Calculated properties

formula, symmetry, system, functional, remark, result
MgLa2SiO6, I4/m, "Au substituting for Mg, 1 in 4", vdW-DF-cx, -, net magnetic moment of the simulation cell (spin only) 1 Bohr magnetons; maximum atom-resolved spin moment 0.478 Bohr magnetons
monoclinic Zn5Mg3S5Se3, "Pm, no. 6", "copper dopant on a zinc site (site 4 of 5), 1 in 10", BLYP, "doubtful: the moment doesn't fit the electron count, so bands are partly filled on this k-mesh", net magnetic moment of the simulation cell (spin only) 0.555 Bohr magnetons; maximum atom-resolved spin moment 0.184 Bohr magnetons
triclinic HgMnC4N4S4, "P1, no. 1", "neutral carbon on the nitrogen site, 28-atom cell", MGGAC, -, net magnetic moment of the simulation cell (spin only) 8.999 Bohr magnetons; maximum atom-resolved spin moment 4.444 Bohr magnetons
trigonal AcLiSbH, "P3m1, no. 156", "neutral antimony-site vacancy, 32-atom cell", DD-RSH-CAM, doubtful, net magnetic moment of the simulation cell (spin only) 0.500 Bohr magnetons; maximum atom-resolved spin moment 0.016 Bohr magnetons
monoclinic V2TiBaO8, "C2/m, no. 12", "neutral barium-site vacancy, 48-atom cell", DFT-PBEsol, doubtful: the cell isn't fully relaxed, net magnetic moment of the simulation cell (spin only) 1.818 Bohr magnetons; maximum atom-resolved spin moment 0.116 Bohr magnetons
tetragonal Zn4CsP2As, "P4/mmm, no. 123", "neutral phosphorus-site vacancy, 32-atom cell", r2SCAN+D3(BJ), doubtful, net magnetic moment of the simulation cell (spin only) 1 Bohr magnetons
wurtzite-stannite Cu2MgSiS4, -, "iridium dopant on a magnesium site, 1 in 4", DFT (LDA), -, net magnetic moment of the simulation cell (spin only) 1 Bohr magnetons; maximum atom-resolved spin moment 0.514 Bohr magnetons
tetragonal Fr4OCl2, "I4/mmm, no. 139", "nitrogen dopant on an oxygen site, 1 in 5", DFT-PBEsol, "doubtful: the moment doesn't fit the electron count, so bands are partly filled on this k-mesh", net magnetic moment of the simulation cell (spin only) 1.25 Bohr magnetons; maximum atom-resolved spin moment 0.992 Bohr magnetons
3C-SiC, "F-43m, no. 216", "vanadium dopant on a silicon site, 6.25% V", DFT-PBEsol, "doubtful: the moment doesn't fit the electron count, so bands are partly filled on this k-mesh", net magnetic moment of the simulation cell (spin only) 0.781 Bohr magnetons; maximum atom-resolved spin moment 0.582 Bohr magnetons
tetragonal SnS2, "I-42d, no. 122", "antimony dopant on a tin site, 1 in 10", DFT-r2SCAN, -, net magnetic moment of the simulation cell (spin only) 0.999 Bohr magnetons; maximum atom-resolved spin moment 0.137 Bohr magnetons
graţianite (Bi2MnS4), -, "neutral bismuth-site vacancy (7-fold site), 28-atom cell", DFT (LDA), not the ground state, net magnetic moment of the simulation cell (spin only) 17 Bohr magnetons; maximum atom-resolved spin moment 4.361 Bohr magnetons
orthorhombic ordered CdS0.5Se0.5, "I212121, no. 24", "antimony dopant on a sulfur site (site 1 of 2), 1 in 8", DFT-r2SCAN, doubtful, net magnetic moment of the simulation cell (spin only) 0.333 Bohr magnetons; maximum atom-resolved spin moment 0.107 Bohr magnetons
monoclinic ordered SnS1.2Se0.8, "Cm, no. 8", "phosphorus dopant on a selenium site (site 3 of 4), 1 in 8", DFT (LDA), doubtful, net magnetic moment of the simulation cell (spin only) 0.000 Bohr magnetons; maximum atom-resolved spin moment 0.000 Bohr magnetons
rutile VO2, -, "lutetium dopant on a vanadium site, 1 in 8", sX-LDA, -, net magnetic moment of the simulation cell (spin only) 6 Bohr magnetons; maximum atom-resolved spin moment 1.227 Bohr magnetons
CdCN2, R-3m, "Pt substituting for Cd, 1 in 16", DFT-r2SCAN, -, net magnetic moment of the simulation cell (spin only) 2 Bohr magnetons; maximum atom-resolved spin moment 1.184 Bohr magnetons
tetragonal ordered LiCl0.5Br0.5, "P-4m2, no. 115", "tellurium dopant on a bromine site, 1 in 8", WC, -, net magnetic moment of the simulation cell (spin only) 1 Bohr magnetons; maximum atom-resolved spin moment 0.700 Bohr magnetons
trigonal SnLiRbF6, "P312, no. 149", "neutral fluorine-site vacancy, 27-atom cell", DFT-r2SCAN, -, net magnetic moment of the simulation cell (spin only) 1 Bohr magnetons
trigonal Pd2ZrO6, "P-31m, no. 162", "silver dopant on a palladium site, 1 in 6", PBEsol+SOC, doubtful, net magnetic moment of the simulation cell (spin only) 0.479 Bohr magnetons; maximum atom-resolved spin moment 0.157 Bohr magnetons; magnitude of the largest atomic orbital magnetic moment 0.021 Bohr magnetons
wolframite-type MoNiO4, "P2/c, no. 13", "bismuth dopant on a nickel site, 1 in 4", r2SCAN+rVV10, not the ground state, net magnetic moment of the simulation cell (spin only) 5 Bohr magnetons; maximum atom-resolved spin moment 1.620 Bohr magnetons
tetragonal AgLaOSe, "P4/nmm, no. 129", "neutral lanthanum self-interstitial, 32-atom cell", r2SCAN-L, -, net magnetic moment of the simulation cell (spin only) 1 Bohr magnetons; maximum atom-resolved spin moment 0.160 Bohr magnetons
orthorhombic ZnMg2S2Se, "Cmc21, no. 36", "bismuth dopant on a zinc site, 1 in 8", DFT-PBEsol, -, net magnetic moment of the simulation cell (spin only) 1 Bohr magnetons; maximum atom-resolved spin moment 0.266 Bohr magnetons
monoclinic CoTeBr, "C2/m, no. 12", "neutral cobalt on the tellurium site, 36-atom cell", DFT-r2SCAN, doubtful, net magnetic moment of the simulation cell (spin only) 5 Bohr magnetons; maximum atom-resolved spin moment 2.304 Bohr magnetons
monoclinic PdMnO4, "P21/c, no. 14", "platinum dopant on a palladium site, 1 in 6", DFT (LDA), -, net magnetic moment of the simulation cell (spin only) 0.009 Bohr magnetons; maximum atom-resolved spin moment 2.267 Bohr magnetons
monoclinic PuK2Cl6, "C2/m, no. 12", "fluorine dopant on a chlorine site (2-fold site), 1 in 24", DFT-r2SCAN, -, net magnetic moment of the simulation cell (spin only) 16 Bohr magnetons; maximum atom-resolved spin moment 3.853 Bohr magnetons
monoclinic YKSiS4, "P21, no. 4", "bismuth dopant on a silicon site, 1 in 4", DFT (LDA), -, net magnetic moment of the simulation cell (spin only) 0.996 Bohr magnetons; maximum atom-resolved spin moment 0.199 Bohr magnetons
tetragonal CuPN2, "I-42d, no. 122", "tin dopant on a phosphorus site, 1 in 10", DFT-PBEsol, -, net magnetic moment of the simulation cell (spin only) 1 Bohr magnetons; maximum atom-resolved spin moment 0.087 Bohr magnetons
trigonal Cu7Ni5, "P3m1, no. 156", "palladium dopant on a copper site (site 1 of 7), 14.3% Pd", DFT-HSE06, doubtful, net magnetic moment of the simulation cell (spin only) 4.792 Bohr magnetons
cubic RhF3, "Fd-3m, no. 227", "oxygen dopant on a fluorine site, 8.33% O", mTASK, -, net magnetic moment of the simulation cell (spin only) 1 Bohr magnetons; maximum atom-resolved spin moment 0.477 Bohr magnetons
trigonal Ga4In2P5As, "P3m1, no. 156", "lead dopant on a gallium site (site 2 of 4), 6.25% Pb", DFT-PBEsol, "doubtful: the moment doesn't fit the electron count, so bands are partly filled on this k-mesh", net magnetic moment of the simulation cell (spin only) 0.556 Bohr magnetons; maximum atom-resolved spin moment 0.068 Bohr magnetons
SnTeS4, -, "bismuth dopant on a tin site in a sheet, 1 in 12", DFT-HSE06, doubtful, net magnetic moment of the simulation cell (spin only) 1 Bohr magnetons
ZnSc2O4 spinel, -, "lead dopant on a scandium site, 1 in 8", vdW-DF2, doubtful, net magnetic moment of the simulation cell (spin only) 0.248 Bohr magnetons; maximum atom-resolved spin moment 0.055 Bohr magnetons
CuAu-ordered InCuS2, "P-4m2, no. 115", "manganese dopant on a copper site, 1 in 8", DFT-r2SCAN, "doubtful: the moment doesn't fit the electron count, so bands are partly filled on this k-mesh", net magnetic moment of the simulation cell (spin only) 4.963 Bohr magnetons; maximum atom-resolved spin moment 4.305 Bohr magnetons